amorphous ternary oxide containing gallium and zinc in a mole ratio of 2 to 1, O atom (bonded to 2 Ga and 1 Zn; 3.07 Å from the defect) at interstitial H (charge -1; as H on metal; nearest metals Ga at 1.6 Å, Ga at 1.9 Å, Ga at 2.6 Å, Zn at 2.7 Å and Zn at 3.2 Å) by DFT-r2SCAN (remark: such values missed their lab check; a learned potential made the glass; usually not the lowest form at this charge) -> ¹⁷O NMR quadrupolar coupling parameter C_Q 5.45 MHz, asymmetry ηQ of the quadrupole coupling tensor 0.89
gaseous Mo(EtCp)(NO)⁻, quartet, anion of: (ethylcyclopentadienyl)(nitrosyl)molybdenum by B2GP-PLYP-D3(BJ)//ωB97X-D3(BJ) (remark: the doublet is spin-contaminated, so the true gap may differ much; spin-contaminated) -> electronic energy of the doublet relative to the quartet 0.27 eV